When SrAgSn2 in Cmcm is calculated with r2SCAN meta-GGA, the reflectance (450 nm) is 53 %, the reflectance (550 nm) is 52 %, the reflectance (633 nm) is 50 % and the reflectance (650 nm) is 50 %.